DFT results

HfZrO₄ in P4̄m2, No. 115, biaxial ε∥ = -1.5%, (100) plane by HSE06 hybrid DFT => calculated band gap Eg 5.88 eV